First-principles data

We ran PET-OMAD-S (machine-learned potential) on MgCd₂S₃ [P3̄m1] and found that its average volume per atom is 19.0 Å3/atom.